Calculated properties

| Compound | Space group | System | Method | Remark | Result |
|---|---|---|---|---|---|
| Si adsorbed on Ir(100) | - | 1.7 Si atoms/nm², most stable site | rev-vdW-DF2 | the real surface reconstructs, unlike this one | frozen-host frequency of the lowest-lying of the three vibrational modes of the silicon atom 273 cm^-1; middle of the three vibrational frequencies of Si (host atoms fixed) 274 cm^-1; highest of three vibrational eigenfrequencies with only the Si atom free to move 296 cm^-1 |
| gas-phase reaction Hf(N(CH3)2)3Cp + HOSiH2OSiH2OH → Hf(OSiH2OSiH2OH)(N(CH3)2)3 + CpH | - | path: proton relay through the neighboring OH; second reactant: a molecular model of a pair of neighbouring silanols; surface modeled: silica | PBE0-D3(BJ)//ωB97X-D3(BJ) | not checked against measurements; the direct proton transfer may be lower | enthalpic barrier at 298 K from infinitely separated reactants along the singlet reaction path 65.6 kJ/mol |
| isolated neutral He–Bi atom pair | - | lowest electronic state found, head-on collision, by centre-of-mass energy | scalar-relativistic Hartree-Fock | not checked against measurements; lacks spin-orbit coupling, which matters here | closest-approach distance at 1 eV 2.223 Å; closest-approach distance at 3 eV 1.802 Å; closest-approach distance at 10 eV 1.299 Å; closest-approach distance at 30 eV 1.008 Å; closest-approach distance at 100 eV 0.725 Å; closest-approach distance at 300 eV 0.501 Å |
| slab model of the antipolar orthorhombic Pbca Hf₀.₅Zr₀.₅O₂ (001) surface (free-standing, 6 cation layers) | - | indexed on a 10.0 × 5.2 × 5.1 Å cell, Hf and Zr in alternate planes, at +1.5% biaxial strain, bare | r2SCAN+rVV10 | not checked against measurements | effective coordination number in cation layer 1 from the surface, averaged over both faces 5.0; effective coordination number in cation layer 2 from the surface, averaged over both faces 6.6; effective coordination number in cation layer 3 from the surface, averaged over both faces 6.7 |
| niobium (Nb) | Im-3m, No. 229 | freestanding 0.48-nm-thick (111)-oriented thin film, 5 atomic layers, 300 K, current along [1-21] | PBEsol + non-self-consistent spin-orbit coupling on rescaled r2SCAN geometries | not checked against measurements | G_ball/W 4.05 G₀/nm; ballistic conductance normalised to cross-sectional area 0.662 ×10¹⁵ S/m²; Sharvin conductance per unit area relative to the bulk value 0.344; σ/σ_bulk in the constant relaxation time approximation with τ = τ_bulk 0.196 |
| 4H-SiC | P63mc | Hg on Si's site, on the hexagonal site of Si, net spin 2 μB at charge 0 and 1 μB at charge -1 | DFT-HSE06 | such values missed their lab check | E_rel (q = 0, from the q = -1 geometry) 0.27 eV; HR factor, q = 0, starting at the q = -1 geometry 6.4; effective phonon energy at charge 0, 0/-1 configuration coordinate 33 meV; E_rel (q = -1, from the q = 0 geometry) 0.29 eV; HR factor, q = -1, starting at the q = 0 geometry 6.2; effective phonon energy at charge -1, 0/-1 configuration coordinate 37 meV |
| clean Si(001)-(2×1) surface | - | reaction Si3H8(g) → Si3H7* + H* (dissociative adsorption) at the two atoms of one dimer (bare Si and bare Si), 2.36 nm² cell | transition-state theory on r2SCAN+rVV10 | this method missed its lab check on barriers; a lower path may exist | common logarithm of the barrier-crossing frequency per free site, in s⁻¹, from the gas at 1 Torr and 400 °C 3.8; common logarithm of the barrier-crossing frequency per free site, in s⁻¹, from the gas at 1 Torr and 600 °C 2.9; common logarithm of the barrier-crossing frequency per free site, in s⁻¹, from the gas at 1 Torr and 800 °C 2.4; common logarithm of the barrier-crossing frequency per free site, in s⁻¹, from the gas at 1 Torr and 1000 °C 2.1; log10[k(400 °C)/s⁻¹], starting from the adsorbed state 10.4; log10[k(600 °C)/s⁻¹], starting from the adsorbed state 10.7 |
| elementary step Ru(OH)* → RuO* + H* on the Ru/Si-terminated (110) surface of RuSi in the CsCl structure type | - | - | r2SCAN+rVV10//rev-vdW-DF2 | the same calculation in rev-vdW-DF2 missed its lab check | activation energy from the adsorbed reactant 1.59 eV |
| one N atom replacing one O atom in a-InGaZnO₄ at a reduced density of 5.53 g/cm³ | - | at an O site originally bonded to Ga at 1.83 Å, Zn at 1.98 Å, In at 2.16 Å, Zn at 2.49 Å, Fermi level at the conduction band minimum, against ½N2 and ½O2 | HISS | a learned potential made the glass; not checked against measurements, and a related check on crystals missed; a single hole may be bound too weakly; one site in one model | formation energy in charge state 0 4.63 eV |
| zincite (zinc oxide) | - | substitutional vanadium impurity at the zinc site, charge +2, spin 1/2, about Cs symmetry, nucleus: Zn with 4 O at 1.93 to 2.11 Å, 3.27 Å from the atom with the most spin, mean of 2 alike | r2SCAN on HSE06 geometries | the isotropic part lacks core polarization | isotropic part of the zinc-67 hyperfine coupling 5.89 MHz; axial component (A∥ − A_iso)/2 of the ⁶⁷Zn hyperfine tensor 0.35 MHz |
| reaction H2* → 2 H* on Ru(0001) precovered with 1.9 PhEt per nm² | - | 1.59 nm² cell, PhEt: ethylbenzene | harmonic transition-state theory on r2SCAN+rVV10//rev-vdW-DF2 | the same calculation in rev-vdW-DF2 missed its lab check on clean surfaces' barriers | lg(k_rev/s⁻¹) at 300 °C, site-normalised, unit coverages 7.2; log10(s_r) at 300 °C, with s_r the reactive sticking coefficient without blocking by the layer 0.0 |
| a-SiO_x with x = 1.5 (simulation cell: Si₄₄O₆₆) | - | reaction Si-O + HF → Si-F + H-O of one molecule with one Si-O bond, at one 1.63 Å bond picked as typical, with the attacked Si bonded to 3 O and 1 Si, and the leaving O to 2 Si at an angle of 146° to the bond | rev-vdW-DF2 on r2SCAN+rVV10 geometries | the same calculation in r2SCAN+rVV10 missed its lab check on reaction energies; the glass is a bond-switching model | energy of the product minus that of the free molecule plus the empty glass 0.22 eV |
| hydroxylated monoclinic ZrO2(-111), with 4.5 bridging OH per nm² | - | surface Zr atom (bonded to 6 O, and to O of the adsorbate; 1.6 Å below the adsorbate-free surface's top heavy atom; one of 2 alike) beside the adsorbed product of the step O-H* + MoO2Cl2 → O-MoO2Cl* + HCl, coverage 0.75 per nm² | HSE06 ΔSCF on r2SCAN+rVV10 geometries | its lab check passed, but had no case like this; the product may have lower forms; less sure for a transition metal in a compound | ΔE_B(Zr 3d5/2) relative to the substrate line 0.05 eV |
| gallium phosphide (GaP) | F-43m, No. 216 | indium on a gallium site at a coherent twin boundary (CTB) on (111), a rotation twin, charge 0 | HSE06 on r2SCAN geometries (VASP) | not checked against measurements | ΔE_seg (site adjacent to the fault plane, nearest position, negative = segregation favored) -0.026 eV |
| (0001) surface of β-Si₃N₄ covered by 6.0 NH₂ and 6.0 NH per nm² | - | reaction N-H* + Ti(OiPr)4 → N-Ti(OiPr)3* + iPrOH (first ligand exchange), 1.50 nm² cell | RPBE//r2SCAN+rVV10 | not checked against measurements | energy of adsorption before reaction, with negative values for bound states 0.95 eV; reaction energy with both reactants and products at infinite separation 0.88 eV; reaction energy at the most stable site found, from separated reactants to separated products 0.89 eV; E(adsorbed products) − E(separated reactants), before desorption 1.65 eV; ΔE_des of the gaseous product -0.77 eV |
| hydroxylated m-HfO₂(-111) (2.3 terminal OH/nm², 2.3 bridging OH/nm², 2.3 H₂O/nm²) | - | etch step *Hf + *OH + HF(g) + NH3(g) → *Hf-F + H2O(g) + NH3(g) (HF turning OH into H2O, with NH3 as the proton's relay), 1.31 nm² cell | HSE06-D3(BJ)//r2SCAN+rVV10 | not checked against measurements; a better way to the gas may need less; a higher saddle may lie on the way; the saddle covers only a later part of the step | overall barrier including desorption (largest rise from any state to a later one) 1.85 eV |
| an isolated pair of neutral Ge and La atoms | - | lowest electronic state found, head-on collision, by centre-of-mass energy | scalar-relativistic LDA | not checked against measurements | closest-approach distance at 1 eV 1.904 Å; closest-approach distance at 3 eV 1.829 Å; closest-approach distance at 10 eV 1.667 Å; closest-approach distance at 30 eV 1.451 Å; closest-approach distance at 100 eV 1.164 Å; closest-approach distance at 300 eV 0.905 Å |
| transfer of one H atom from adsorbed Cp to the Co(0001) surface to leave adsorbed cyclo[CCHCHCHCH] | - | - | r2SCAN+rVV10//rev-vdW-DF2 | not checked against measurements | reaction energy for separately adsorbed reactants and products 0.69 eV |
| individual Cu ad-atom on Cu(111) whose topmost layer has one in four atoms replaced by Pd | - | - | RPBE | the same calculation in r2SCAN+rVV10 missed its lab check on metal adatoms; the added element's arrangement is assumed | atomic adsorption energy with respect to the isolated atom (negative means binding) -2.245 eV |
| wet-etch step in which H₃PO₄ in water breaks the Ga-O bond of the Ga₂O₃ cluster model GaF₂(H₂O)-OGa(OH)₂(H₂O) | - | 3 further explicit waters, etchant at 1 mol/L, a path on which the metal first binds the new group | B3LYP-D4/C-PCM | this method missed its lab check; the metal has fewer neighbors than in many solids, so may react far more easily than its film; the metal may hold too few waters; ωB97M-V's barriers on metals are below measured ones; forms with a further bridge, which can be much lower, were left out | Gibbs free energy increase at 25 °C between the two points that define the ωB97M-V barrier 35.1 kJ/mol |
| TiBr₄(ads) on TiN(100) with N/Ti termination | - | - | detailed balance with unit sticking on rev-vdW-DF2 | this method missed its lab check on binding energies | log10 k_des (s⁻¹) at 200 °C -21.4; log10 k_des (s⁻¹) at 300 °C -14.6; log10 k_des (s⁻¹) at 400 °C -9.8 |
| amorphous In-Ga-Zn oxide (In:Ga:Zn = 4:2:3) | - | In atom (neighbours O at 2.09, 2.12, 2.14, 2.21 and 2.42 Å; nearest metal In at 3.07 Å; 4.55 Å from the defect) at an O vacancy (charge +1; the missing O was bonded to 4 In; nearest metals In at 2.2 Å, In at 2.3 Å, In at 2.4 Å, In at 2.5 Å and In at 3.2 Å) | LAK on r2SCAN geometries | a learned potential made the glass; it may ionize in a larger cell; this form is never the stable one in HSE06 | s contribution to the local spin moment in the PAW sphere 0.011 electrons; p contribution to the atom's net spin in its projector augmented-wave (PAW) sphere 0.003 electrons; d component of the site-projected spin magnetisation (PAW sphere) 0.000 electrons |
| Si₂Cl₆ adsorbed on a bare MgO(100) slab | - | coverage 0.71 per nm², intact | rev-vdW-DF2//r2SCAN+rVV10 | not checked against measurements; a bond of the surface opens | energy of adsorption, negative when adsorption is favorable -1.48 eV |
| gas-phase dissociation GeCl2(NMe2)⁻ → GeCl2 + NMe2⁻ | - | - | ωB97M-V//ωB97X-D3(BJ) | not checked against measurements | ΔE_diss(0 K) 3.78 eV |
| low-cristobalite SiO₂ (101) facet terminated by single silanols at 4.9/nm² | - | N atom (in C7H11NZr; bonded to 2 C and Zr; accepting an H bond from O) of the adsorbed product of the step O-Zr(C5H5)(NMe2)2* + H → O-Zr(C5H5)(NMe2)* + HNMe2 (earlier: ZrCp(NMe2)3 binds at O-H and loses NMe2 as HNMe2), coverage 0.61 per nm² | PBEsol ΔSCF on r2SCAN+rVV10 geometries | its lab check passed, but had no case like this; the product may have lower forms | E_B(N 1s) (adsorbate-free surface E_vac = 0, calibrated to one experimental line) 403.14 eV |
| ionizing electron–RuF₂(OH) collision in the gas phase that yields the RuF₂ cation, a neutral OH fragment and 2 free electrons | - | - | B2GP-PLYP-D3(BJ)//ωB97X-D3(BJ) | not checked against measurements | minimum energy thermochemically required for the reaction at 0 K 12.79 eV |
| α-As2Te3 | C2/m | interstitial Si, with the pure elements as reservoirs | rev-vdW-DF2 with HSE06 band edges | a lower state may be missing; not checked against measurements | ΔH_f (E_F = E_VBM + E_g/2) 0.76 eV; thermodynamically stable charge state at E_F = E_VBM + E_g/2 2 e |
| molybdenum (Mo) | Im-3m, No. 229 | interstitial phosphorus atom (Pᵢ), most stable site, P next to 6 Mo, P taken from PH3 with release of H2 | r2SCAN+rVV10 on rescaled r2SCAN geometries | not checked against measurements | solution energy without ZPE correction 3.83 eV; ZPE-corrected solution energy (ZPE from r2SCAN) 3.68 eV |
| separation of gas-phase Se(SH) into neutral Se and SH fragments | - | - | B2GP-PLYP-D3(BJ)//ωB97X-D3(BJ) | not checked against measurements | bond dissociation energy D_0 2.63 eV |
| gaseous RhCp(OH2) | - | name: aqua(cyclopentadienyl)rhodium | ωB97X-D3(BJ) | - | zero-point energy 2.930 eV |
| reaction NH* + O* → OH* + N* on Al-terminated γ-TiAl(110) | - | - | harmonic transition-state theory on optB88-vdW//rev-vdW-DF2 | the same calculation in rev-vdW-DF2 missed its lab check on barriers | log10(k_f/s⁻¹) at 200 °C, per site at unit coverages 0.7; log10(k_f/s⁻¹) at 300 °C, per site at unit coverages 2.8; log10(k_f/s⁻¹) at 400 °C, per site at unit coverages 4.3; lg(k_rev/s⁻¹) at 300 °C, site-normalised, unit coverages 8.4 |
| a-In-Zn-O (cation ratio In:Zn = 1:5) | - | O atom (bonded to 3 In and 1 Zn; to 3 In and 2 Zn without the defect; 2.82 Å from the defect) at interstitial H (charge -1; as a hydroxyl; nearest metals Zn at 2.4 Å, Zn at 2.5 Å, Zn at 2.5 Å, Zn at 2.5 Å and Zn at 2.6 Å) | HSE06 on r2SCAN geometries | such values missed their lab check; a learned potential made the glass; it may ionize in a larger cell; metals trap two of the electrons, and in HSE06 such forms are almost never as stable as charge +1 | ¹⁷O quadrupole coupling C_Q (eQV_zz/h) -1.80 MHz |